Simulation summary

A two-dimensional structure of ordered GaTe0.5Se0.5 (P3m1) (3L) was studied in PBE+D3(BJ), where its cleavage energy equals 0.32 J/m².